Calculated properties

DFT (PBE) run on orthorhombic Ba₄MgZnAs₄ (space group I222) (remark: doubtful) finished: hole mass (harmonic mean over directions) = 0.366 m_e